Computed values

At the SevenNet-l3i5 (machine-learned potential) level, GaAlN2 (space group Cm) (+2.4% (001) biaxial strain) shows an E_strain of 13.15 meV per atom and a mean in-plane stress σ_∥ (positive = tensile) of 7.671 GPa.

According to PET-OMat-S (machine-learned potential), Mn6SnGeC2 (space group P4/mmm) (-4.5% biaxial strain in the (001) plane, other dimensions held) has an E_strain of 71.30 meV per atom and a mean in-plane stress σ_∥ (positive = tensile) of -27.25 GPa.

At the PET-OMat-S+D3(BJ) (machine-learned potential) level, Mg3ZnTe4 (space group P-43m) (-2% (111) biaxial strain) shows an E_strain of 5.496 meV per atom and a mean in-plane stress σ_∥ (positive = tensile) of -1.411 GPa.

According to GFN1-xTB (tight binding), wurtzite BeSe (+1.5% (0001) biaxial strain) has an E_strain of 5.278 meV per atom and a mean in-plane stress σ_∥ (positive = tensile) of 3.224 GPa.

At the SevenNet-l3i5 (machine-learned potential) level, Sr2Cu3O4Br2 (space group I4/mmm) (-1% strain applied along the [001] axis) shows an E_strain of 0.197 meV per atom and an axial stress under uniaxial loading (tensile positive) of -0.333 GPa.

According to rev-vdW-DF2, CdPTe3 (space group R-3) (+1.8% [1-100]/[11-20] shear strain) has an E_strain of 0.596 meV per atom and a σ_shear of 0.354 GPa.

According to MACE-MPA-0 (machine-learned potential), cubic LaAlO3 (+1.2% (111) biaxial strain) has an E_strain of 4.289 meV per atom and a mean in-plane stress σ_∥ (positive = tensile) of 5.064 GPa.

At the DFT-PBEsol level, Mn4NiZn5 (space group Cmmm) (+3% biaxial strain in the (001) plane, other dimensions held) (remark: doubtful) shows an E_strain of 12.71 meV per atom.

At the DFT (r2SCAN) level, MgGeN2 (space group P3m1) (+4.5% [1-100]/[0001] shear strain) shows an E_strain of 4.591 meV per atom and a σ_shear of 2.747 GPa.

At the DFT-PBE level, W2MoO9 (space group P-3m1) (+3% (0001) biaxial strain) (remark: doubtful) shows an E_strain of 21.49 meV per atom.

At the PET-MAD-S 1.6 (machine-learned potential) level, Pt7PdGeSi7 (space group Pm) (+3% biaxial strain in the (001) plane, other dimensions held) shows an E_strain of 28.32 meV per atom and a mean in-plane stress σ_∥ (positive = tensile) of 9.287 GPa.

At the DFT-PBEsol level, InGa3As4 (space group Amm2) (+3% biaxial strain in the (001) plane) shows an E_strain of 11.94 meV per atom and a mean in-plane stress σ_∥ (positive = tensile) of 2.642 GPa.

At the rigid-ion Morse (force field) level, SnGe2O6 (space group C2/c) (+0.5% (001) biaxial strain) shows an E_strain of 0.441 meV per atom and a mean in-plane stress σ_∥ (positive = tensile) of 1.014 GPa.

According to PET-OMAD-S+D3(BJ) (machine-learned potential), InGaZnO4 (space group R3m) (-3.6% uniaxial deformation along [0001], cell otherwise fixed) has an E_strain of 12.79 meV per atom and an axial stress under uniaxial loading (tensile positive) of -10.15 GPa.

According to rigid-ion Morse (force field), Ba3ZrTi2O9 (space group Pmm2) (-1% strain applied along the [001] axis) (remark: doubtful) has an E_strain of 0.960 meV per atom and an axial stress under uniaxial loading (tensile positive) of -2.326 GPa.

At the SevenNet-l3i5 (machine-learned potential) level, CoNi3Ge2Si2 (space group Pm) (+1.5% (001) biaxial strain) shows an E_strain of 2.823 meV per atom and a mean in-plane stress σ_∥ (positive = tensile) of 2.333 GPa.

At the r²SCAN+D3(BJ) level, B4N3P (space group R-3m) (+1.5% [1-100]/[11-20] shear strain) shows an E_strain of 1.500 meV per atom and a σ_shear of 2.881 GPa.

At the SevenNet-l3i5+D3(BJ) (machine-learned potential) level, Sn2GeSiO8 (space group Imm2) (-1.2% (001) biaxial strain) shows an E_strain of 2.875 meV per atom and a mean in-plane stress σ_∥ (positive = tensile) of -3.698 GPa.

According to PET-OMat-S (machine-learned potential), Mn3WP2As2 (space group Pm) (+3.6% (001) biaxial strain) has an E_strain of 23.53 meV per atom and a mean in-plane stress σ_∥ (positive = tensile) of 6.934 GPa.

At the PET-OMat-S (machine-learned potential) level, orthorhombic ZnGeN2 (space group Pna21) (+1.5% biaxial strain in the (001) plane) shows an E_strain of 5.836 meV per atom and a mean in-plane stress σ_∥ (positive = tensile) of 5.165 GPa.

At the PET-OMAD-S (machine-learned potential) level, Mo3AlC2 (space group P63/mmc) (+2.4% biaxial strain in the (0001) plane) shows an E_strain of 11.15 meV per atom and a mean in-plane stress σ_∥ (positive = tensile) of 5.917 GPa.

At the GFN1-xTB (tight binding) level, InN (+1% (11-20) biaxial strain) shows an E_strain of 1.356 meV per atom and a mean in-plane stress σ_∥ (positive = tensile) of 1.236 GPa.

At the PET-MAD-S 1.6+D3(BJ) (machine-learned potential) level, MgZn4SeTe4 (space group Imm2) (-2.4% strain applied along the [001] axis) shows an E_strain of 1.957 meV per atom and an axial stress under uniaxial loading (tensile positive) of -0.924 GPa.

At the DFT-PBEsol level, CdZn9 (space group Amm2) (-1.5% (001) biaxial strain) (remark: doubtful) shows an E_strain of 2.054 meV per atom.

At the DFT (LDA) level, TiVP2 (space group Imm2) (+1.6% biaxial strain in the (010) plane) shows an E_strain of 4.980 meV per atom and a mean in-plane stress σ_∥ (positive = tensile) of 3.598 GPa.

At the PET-OMat-S (machine-learned potential) level, 4H-SiC (space group P63mc) ((0001) biaxial strain, ε_∥ = +2%, ε_⊥ = 0) shows an E_strain of 14.60 meV per atom and a mean in-plane stress σ_∥ (positive = tensile) of 10.62 GPa.

According to revPBE+D3(BJ), Na3As-type Li3P (+3% (0001) biaxial strain) has an E_strain of 10.33 meV per atom and a mean in-plane stress σ_∥ (positive = tensile) of 3.983 GPa.

According to PET-MAD-S 1.6 (machine-learned potential), Pb4TeSe3 (space group Pm-3m) (-1.2% strain applied along the [111] axis) has an E_strain of 0.465 meV per atom and an axial stress under uniaxial loading (tensile positive) of -0.375 GPa.

According to DFT-PBE, wurtzite CdSe (space group P63mc) (-1% uniaxial strain along [0001]) has an E_strain of 0.518 meV per atom and an axial stress under uniaxial loading (tensile positive) of -0.536 GPa.

According to PET-OMAD-S (machine-learned potential), La2NP (space group R-3m) ((0001) biaxial strain, ε_∥ = +1%, ε_⊥ = 0) has an E_strain of 2.886 meV per atom and a mean in-plane stress σ_∥ (positive = tensile) of 2.020 GPa.

At the DFT (r2SCAN) level, Hf3Nb2O10 (space group I4/mmm) (+1.2% biaxial strain in the (001) plane) shows an E_strain of 5.737 meV per atom and a mean in-plane stress σ_∥ (positive = tensile) of 7.506 GPa.

According to GFN1-xTB (tight binding), rock-salt AgCl (space group Fm-3m) (+1.5% uniaxial strain along [001]) has an E_strain of 1.168 meV per atom and an axial stress under uniaxial loading (tensile positive) of 1.134 GPa.